Computed values

Crystal; Symmetry; Functional; Cell volume per atom [Å³ per atom]
tetragonal IrRuW2; I4/mmm; PBEsol; 15
orthorhombic BeMgO2; Pmc21; PBEsol; 9
Sb2SSe2; C2/m; SCAN+rVV10; 26
trigonal InVSbF6; P3; r²SCAN+rVV10; 16